Calculated properties

When a (001)-oriented YPdAl2 surface (space group Cmcm, No. 63) (outermost layer Al, subsurface YPd) is calculated with r²SCAN, the surface energy σ is 1.7 J/m2.

We ran r²SCAN on a (21-34)-oriented Y6TeO12 surface (space group R-3, No. 148) (outermost layer Y2O3, subsurface Y2TeO6) and found that its surface energy σ is 1.4 J/m2.

We ran r²SCAN on the (101) surface of Tm6Ni2Ga (space group Immm) (ending in half a plane of Ga over TmNi) and found that its surface energy σ is 1.2 J/m2.

When a (001)-oriented Zn3Ta2O8 surface (space group C2/c, No. 15) (outermost layer a half-occupied layer of Zn, subsurface 2 O) is calculated with r²SCAN, the surface energy σ is 1.0 J/m2.

We ran r²SCAN+U on the (103) surface of Ruddlesden-Popper Sr3Fe2O6 (space group I4/mmm) (ending in Sr over 2 O) and found that its surface energy σ is 1.2 J/m2.

We ran r²SCAN on a (102)-oriented B2CS surface (space group I-42d, No. 122) (outermost layer B, subsurface B2C2S2) and found that its surface energy σ is 1.8 J/m2.

We ran r²SCAN on the (100) surface of BaBi2O5 (space group Cmcm) (ending in BaBi2O5 over BaBi2O5) and found that its surface energy σ is 0.6 J/m2.

We ran r²SCAN on a (001)-oriented Li2Sn(OH)6 surface (space group P2_1/c, No. 14) (outermost layer H, subsurface O) and found that its surface energy σ is 0.5 J/m2.